Calculated properties

ωB97M-V/SMD//B3LYP-D4 run on aqueous cleavage of the Si-As bond of SiH2(OH)-AsH2 (a cluster model of arsenic-doped silicon) by HF2⁻ with NH4⁺, extra explicit H2O: 3, etchant: 1 mol/L, preassociated, mechanism: associative, path: alternative to lowest found (remark: this method missed its lab check) finished: activation free energy at 25 °C (largest rise from the reactants or any earlier minimum) = 59.9 kJ/mol
one-shot HSE06 on r2SCAN+rVV10 orbitals and geometries run on a free-standing (112) film of 8 cation layers cut from tetragonal (P42/nmc) HfO2, indexed on a 3.6 × 3.6 × 5.2 Å cell, at +3% biaxial strain, bare (remark: not checked against measurements; it may have no barrier to the lower form; only metastable; the k-mesh can miss a band edge) finished: mean electron affinity χ of the two faces, referenced to the bulk conduction band minimum = 0.76 eV
r2SCAN+rVV10 run on PH3 on fluorinated bixbyite Y2O3(111) (9.3 F/nm²), 0.52 intact molecules per nm² (remark: not checked against measurements; one of several forms of this termination) finished: E_ads (negative for stable adsorption) = -0.51 eV
DFT (r2SCAN) run on polar orthorhombic (Pca21) HfO2 with Si on 6.25% of the cation sites and Sn on 6.25% of the cation sites, stress-free, one quasi-random Hf28Si2Sn2O64 cell (remark: not checked against measurements; the polar phase is strongly distorted) finished: a-axis length = 5.354 Å, b = 4.990 Å, lattice parameter c = 5.055 Å
ωB97X-D3(BJ) run on transition state of the gas-phase abstraction Ir(cod)Cp + CH3 → Ir(cyclo[CH2CH2CHCHCH2CHCHCH])Cp + CH4, doublet path; cod: 1,5-cyclooctadiene finished: breaking carbon–hydrogen bond distance = 1.28 Å, MBO of the breaking C–H bond = 0.55, forming C–H bond length = 1.43 Å, Mayer bond order between the bond-forming C and H atoms = 0.49
harmonic transition-state theory on RPBE//rev-vdW-DF2 run on reaction Ru(Me-amd)2(CO)2* → Ru(Me-amd)(CO)2* + Me-amd* on Ru(0001) precovered with 5.0 H per nm², 1.59 nm² cell, Me-amd: N,N'-dimethylacetamidinate (remark: the search may have missed a lower arrangement of the layer; may be too fast, as any rise to the separated fragments isn't counted) finished: log10 of the forward rate constant in s⁻¹ at 200 °C = 10.5, log10 of the forward rate constant in s⁻¹ at 300 °C = 11.1, log10 of the forward rate constant in s⁻¹ at 400 °C = 11.5, log₁₀ of the reaction probability per gas-surface collision at 300 °C, without blocking by the layer = -9.5
HSE06 ΔSCF on r2SCAN geometries run on amorphous In-Ga oxide (In:Ga = 1:2), O atom (neighbours Ga at 1.79 Å (which has 4 O), Ga at 1.91 Å (5 O), In at 2.11 Å (5 O), In at 2.51 Å (6 O); 2.61 Å from the defect) at interstitial H (charge -1; as H on metal; nearest metals Ga at 1.6 Å, In at 2.5 Å, Ga at 2.7 Å, Ga at 2.8 Å and In at 3.5 Å) (remark: not checked against measurements; a learned potential made the glass; usually not the lowest form at this charge; includes a lasting rearrangement of the glass; without the cell's charged background, about 0.2 eV higher per unit of positive charge) finished: core-electron binding energy shift ΔCEBE of O 1s from the O mean in the defect-free film = 0.27 eV
r2SCAN+rVV10 run on short-circuited Ru(0001)/Pca2_1-ZrO2(001)/Ru(0001) heterostructure, 8 cation planes thick, hcp Ru strained to fit the film, abrupt single-domain model, polarization counted from cubic fluorite, polarized from bottom to top, with one O moved from the film's outermost layer into the electrode at the top interface, one per 80 Å², neutral cell, planes counted from the interface that the polarization points away from (remark: not checked against measurements; the electrode is strained by up to 5.5%) finished: avg. cation Bader charge, cation plane no. 1 = 2.58 e, avg. cation Bader charge, cation plane no. 2 = 2.68 e, avg. cation Bader charge, cation plane no. 3 = 2.68 e, avg. cation Bader charge, cation plane no. 4 = 2.68 e, avg. cation Bader charge, cation plane no. 5 = 2.68 e, avg. cation Bader charge, cation plane no. 6 = 2.68 e
DFT-PBEsol run on BaTiO3-based perovskite alloy with 2 Sr on the Ba sublattice and 2 Zr on the Ti sublattice per 8 formula units, single SQS realization, lattice and atoms fully relaxed at zero pressure, Cm, axes a_pc ≤ b_pc ≤ c_pc (remark: not checked against measurements; includes local shifts around the defects) finished: mean Ti polar displacement ⟨u_a⟩ = 0.068 Å, mean Ti polar displacement along the b axis = 0.068 Å, c component of the average Ti polar displacement = 0.180 Å
hybrid DFT (HSE06) run on hexagonal BN, point defect Mg_B, total spin moment of 1 μB in the 0 charge state and 0 μB in the -1 charge state (remark: it has rearranged away from the named sites) finished: acceptor ionization energy (0/-1) = 1.84 eV, charge-state transition level (0/-1) under the CBM = 3.70 eV
r2SCAN+rVV10 on r2SCAN geometries run on p(2×2)-reconstructed clean Si(100) with buckled dimers, one impact of a neutral 50 eV Ar atom, perpendicular incidence, path 1.31 Å from one Si lying 0.7 Å below the top and 0.90 Å from a second Si lying 1.4 Å below the top, slab temperature 0 K (remark: not checked against measurements; the slab is thin for this impact; not converged with the k-mesh; one trajectory, not a mean) finished: reaction energy for initial slab + free projectile → relaxed slab + outgoing species at rest = 7.89 eV
rev-vdW-DF2 run on reaction AlH2(acac)* → AlH(acac)* + H* on Al/Cu-terminated η2-CuAl(001) (axes b < c < a), acac: acetylacetonate (remark: this method missed its lab check) finished: activation barrier relative to the adsorbed reactant = 0.58 eV, transition-state energy relative to the gas-phase reactant = -2.13 eV
DFT (r2SCAN) run on TaAl3 (space group I4/mmm, No. 139), D0₂₂ lattice compressed along [100] under uniaxial stress, transverse and shear stresses relaxed finished: deformation energy (0.8% compressive strain) = 0.7 meV/atom, deformation energy (2% compressive strain) = 4.5 meV/atom, deformation energy (4% compressive strain) = 18.1 meV/atom, deformation energy (6% compressive strain) = 41.2 meV/atom, deformation energy (8% compressive strain) = 73.3 meV/atom, deformation energy (10% compressive strain) = 113.3 meV/atom
DFT (r2SCAN) run on alpha-Al2O3, Si_Al-Si_Al complex, charge -2, C3 symmetry, local vibrational mode: the 2nd highest of 2 (remark: may lie within the host's longitudinal optical band) finished: kinetic energy distribution (KED) fraction for the most strongly contributing of 3 O atoms located 1.64 Å from the defect Si = 0.20, kinetic energy distribution (KED) fraction for the 2nd most contributing of 3 O atoms located 1.64 Å from the defect Si = 0.20, fraction of the mode's kinetic energy on an O atom 1.64 Å from the defect's Si (3rd largest fraction among 3 such atoms) = 0.19, mode kinetic energy fraction on the defect Si = 0.17, fractional contribution to the mode kinetic energy from one Si neighbor 2.15 Å from the defect's Si = 0.05
r2SCAN+rVV10 on r2SCAN geometries run on an extra Sn atom in amorphous Si4O5N2, charge 0, mean over cells (remark: not checked against measurements; a learned potential made the glass; a lower path may be missing) finished: migration barrier over 10 Å from the lowest-energy site = 3.49 eV
rev-vdW-DF2 run on AlH(CH3)2* ⟶ AlH(CH3)* + CH3* on Al/Ir-terminated IrAl(110) with an Cl areal density of 7.8 atoms per nm², cell cross-section 1.02 nm^2 (remark: this method missed its lab check on clean surfaces' barriers; an adsorbed state may be short-lived; it may split as it lands; the saddle has no imaginary mode on a rigid slab; the surface itself rearranges; the layer rearranges into a higher form than its reference, and a lower one may exist; the barrier may be too low, as DFT didn't follow the whole path) finished: activation barrier relative to the adsorbed reactant = 0.68 eV
DFT (r2SCAN) run on additional scandium atom in the amorphous Si2N2O matrix, q = +1, ensemble mean over amorphous models, lowest-energy site in each (remark: this method missed its lab check; a learned potential made the glass; the guest binds to a flaw of the glass in some cells) finished: d_NN of Sc = 1.95 Å
transition-state theory on RPBE//r2SCAN+rVV10 run on clean Ge(001) 2×1, reaction SnH4(g) → SnH3* + H* (dissociative adsorption) at the two atoms of one dimer (bare Ge and bare Ge), periodic surface cell, 2.56 nm² (remark: r2SCAN+rVV10 missed its lab check on barriers; a barrierless path may exist) finished: log10 r (r in s⁻¹ per free site), from the gas phase at 1 Torr and 300 °C = -0.2, log10 r (r in s⁻¹ per free site), from the gas phase at 1 Torr and 400 °C = 0.2, log10 r (r in s⁻¹ per free site), from the gas phase at 1 Torr and 500 °C = 0.5
RPBE//r2SCAN+rVV10 run on 4H-SiC(000-1) slab whose top-layer C atoms are each capped with a single H, etch step (*Si)3CH + NF2(g) → (*Si)3C• + NHF2(g) (NF2• taking H), supercell cross-section 0.98 nm² (remark: r2SCAN+rVV10 missed its lab check on barriers; on the hexagonally stacked one of this polytype's two terraces; semilocal DFT tends to lower or remove radicals' barriers) finished: activation barrier relative to the adsorbed reactants = 0.92 eV, relative TS energy (separated reactants = 0) = 0.96 eV, maximum energy increase from any state to any later state along the reaction path, counting desorption = 1.06 eV
r2SCAN on r2SCAN+rVV10 geometries run on clean TiN(100), reacted SiMe2Cl2 (split into C2H6ClSi (on Ti) and Cl (on Ti)), adsorbate coverage of 0.86 per nm² (remark: other products may be lower) finished: work function after adsorption = 3.94 eV
DFT (r2SCAN) run on cubic SrTiO3 (space group Pm-3m, No. 221), point defect K_i finished: QTAIM charge of the K atom with the defect in the +1 charge state = 0.71 e
r2SCAN+rVV10//rev-vdW-DF2 run on the reaction N2O* → NO* + N* on Rh(111) precovered with 6.0 Cl per nm², 1.01 nm² cell (remark: not checked against measurements; the slab's lower magnetic state isn't used) finished: ΔE_rxn (species adsorbed separately) = -1.10 eV
DD-r2SCAN run on wurtzite GaN (space group P63mc), Sc on Ga's site next to interstitial N, in its lowest form at each charge (remark: not checked against measurements) finished: lowest eigenvalue of the elastic dipole tensor in charge state +1, with the Fermi level at the VBM (positive for lattice expansion) = 11.6 eV, P_2 (principal elastic dipole components ordered P_1 ≤ P_2 ≤ P_3, positive = expansive), q = +1, E_F = E_VBM = 23.2 eV, most positive principal value of the elastic dipole tensor for charge state +1, Fermi level pinned at the VBM (positive for an expansive defect) = 32.6 eV
rev-vdW-DF2 on r2SCAN+rVV10 geometries run on amorphous SiO2 (densified), reaction Si-O + NH3 → Si-NH2 + H-O of one molecule with one Si-O bond, for one 1.65 Å Si–O bond chosen for its low-energy transition state, attacked Si coordinated by 4 O, leaving O by 2 Si, Si–O–Si angle 123° (remark: barely checked against measurements; the glass is a bond-switching model; probably about 0.2 eV too low, to judge by coupled cluster on molecules) finished: relative TS energy ΔE_TS (w.r.t. the gas-phase reactant and guest-free glass) = 0.41 eV, E_a (from the molecule's lowest state next to the bond) = 0.85 eV
ωB97X-D3(BJ) run on reactant complex of the gas-phase protolysis Pt(MeCp)(CH3)2(OH) + H2O → Pt(MeCp)(CH3)(OH)2 + CH4, singlet state finished: interatomic distance R(Pt-C) for the bond cleaved during the reaction = 2.05 Å, Pt-C Mayer bond order (bond broken by the reaction) = 0.96, interatomic distance R(H-O) for the bond cleaved during the reaction = 0.99 Å, H-O Mayer bond order (bond broken by the reaction) = 0.95, r(Pt–O) for the bond made in the reaction = 3.62 Å, Pt-O Mayer bond order (bond formed by the reaction) = 0.03
r2SCAN molecular dynamics run on MoS2, recoiling Mo atom, 2H polytype, bonded to 6 S, 150-atom cell at 0 K, at r2SCAN+rVV10's lattice, kicked about 3° off [-1010], 38° from pointing at a bonded neighbour, on a line that passes 1.5 Å from the S atom 1.9 Å ahead (remark: not checked against measurements; from the kinematics of one head-on collision with a free atom) finished: threshold H ion energy for any lasting displacement damage = 996 eV, threshold He ion energy for any lasting displacement damage = 267 eV, threshold B ion energy for any lasting displacement damage = 113 eV, threshold F ion energy for any lasting displacement damage = 74.3 eV, threshold Ar ion energy for any lasting displacement damage = 49.4 eV, threshold As ion energy for any lasting displacement damage = 41.6 eV
r2SCAN with HSE06 band edges run on zircon-type ZrSiO4, point defect Ir_Si (remark: such peaks were too low in GaN) finished: peak emission energy E_em for hole capture at charge -1 (if radiative) = 3.12 eV
DD-RSH-CAM run on InSb, point defect Ag_i finished: nearest-neighbor Ag-Sb distance (charge state +1) = 2.88 Å
DD-r2SCAN run on bixbyite Sc2O3, Mg_Sc-Zr_Sc complex, minimum-energy configuration at every charge state (remark: the pair may not be bound; not checked against measurements) finished: trace of the relaxation volume tensor for q = -2, E_F at the VBM = 5.3 Å³, relaxation volume at charge -2, Fermi level at the bottom of the conduction band = 2.7 Å³, lowest (most negative or least positive) strain derivative of the formation energy among defect orientations, (001) biaxial tension, charge state -2, Fermi level at the valence band maximum = -73 meV/%, largest (most positive) strain derivative of the formation energy among defect orientations, (001) biaxial tension, charge state -2, Fermi level at the valence band maximum = -68 meV/%, lowest slope of formation energy vs. tensile strain among defect orientations, uniaxial stress along [110], charge -2, Fermi level at the valence band maximum = -45 meV/%, max ∂E_form/∂ε for [110] uniaxial stress, tension positive, maximum taken over orientations, charge state q = -2, ε_F = VBM = -8 meV/%
hybrid DFT (HSE06) run on Si dangling bond (backed by three C) with added OH near the interface of Al2O3 on 4H-SiC(0001), 0.9 Å deep in 4H-SiC, interface 1, Si-face (0001) 4H-SiC/Al2O3 (remark: one site in one model; the site was built around H, so may be tight; a lower structure may be missing; the passivant also bonds to other atoms; its depth differs with its charge; not checked against measurements) finished: OH-radical binding energy (bound if >0), q = 0 before and after binding = 4.95 eV, binding energy (positive if bound) relative to a free OH radical (Fermi level at the VBM of 4H-SiC) = 3.29 eV, binding energy (positive if bound) relative to a free OH radical (Fermi level at mid-gap of 4H-SiC) = 4.86 eV, binding energy (positive if bound) relative to a free OH radical (Fermi level at the CBM of 4H-SiC) = 4.34 eV
r2SCAN-D4/SMD//B3LYP-D4 run on H3PO4-mediated Si–N bond cleavage in the Si(NH2)2(OH)-NHSiH3 cluster model of SiN_x in water, associative pathway, 6 additional explicit waters, etchant concentration 1 mol/L (remark: this method missed its lab check) finished: reactant-complex free energy at 25 °C, referenced to the free reactants = -20.4 kJ/mol, ΔG_TS1 relative to the sum of the isolated reactants (Si–O bond making, T = 25 °C) = 15.4 kJ/mol, ΔG for forming the first intermediate, an adduct, from the separate reactants at 25 °C = -34.1 kJ/mol, free energy of the second transition state (2 hydrogen transfers) with respect to the isolated reactants at 25 °C = -22.6 kJ/mol, ΔG(separated reactants → adduct Int2) at 25 °C = -62.7 kJ/mol, G(TS3, Si-O forming) − G(separated reactants) at 25 °C = -16.9 kJ/mol
ωB97M-V//ωB97X-D3(BJ) run on gas-phase dissociative ionization e⁻ + MgCp(SiH3) → Mg(SiH3) + Cp⁺ + 2 e⁻ (remark: not checked against measurements) finished: thermodynamic threshold energy at 0 K = 11.99 eV